Simulation summary

We ran r2SCAN+rVV10 on H2 adsorbed on a full inhibitor layer of 3-hexyne (bound by hexyne → C6H9* + ½ H2; 3.3 per nm²) on clean (110) facet of Mo (1.54 nm² cell) (remark: the reference surface relaxed to a lower form) and found that its closest approach of the molecule's H to any surface Mo atom is 1.87 Å, its Δd/d_0 of the molecule's most elongated H-H bond upon adsorption is 16 % and its Q_Bader(adsorbate) is -0.15 e.